Simulation summary

Formula  Symmetry  Case  Functional  Remark  Result
alpha-alumina  R3̄c  Ptᵢ, μ_tot(q = -1) = 1 μB, μ_tot(q = -2) = 0 μB, q = -1 in a metastable atomic configuration  r2SCAN + one-dimensional multiphonon theory with HSE06 coupling  one charge is never the lowest (negative U); one vibration describes it poorly; depends on where the coupling is taken; such values missed their lab check badly, and real capture can be far faster  direct multiphonon capture cross-section at 300 K (electron capture at charge -1) 2.8e-18 cm²
gaseous Cl2O  -  name: dichlorine monoxide  binary-encounter-Bethe (BEB) theory on G0W0 levels//ωB97X-D3(BJ)  not checked against measurements  electron energy at the peak of the ionization cross section 78 eV